Computed values

transition-state theory on optB88-vdW//r²SCAN+rVV10 predicts that MoOCl4 adsorbed on a full inhibitor layer of 3-hexyne (bound by hexyne → C6H9* + ½ H2; 2.8 per nm²), less one molecule per cell, on TiN (100), bare (A = 1.78 nm², P = 10 Pa) (remark: not checked against measurements; its electronic state is in doubt; with estimated vibrations) has a log10 θ_mol,eq (fractional, non-reactive) at 400 °C of 0.0. transition-state theory on ωB97M-V//r²SCAN+rVV10 gives tetrakis(dimethylamido)hafnium adsorbed on a full inhibitor layer of FC6H4NH2 (bound by FC6H4NH2 + OH* → C6H5NF* + H2O; 3.3 per nm²), less one molecule per cell, on a-HfO₂ with a surface OH coverage of 6.7 per nm² (A = 1.19 nm², P = 10 Pa) (remark: not checked against measurements; one patch of a glass that a learned potential made; with estimated vibrations) a log10 θ_mol,eq (fractional, non-reactive) at 250 °C of -3.5.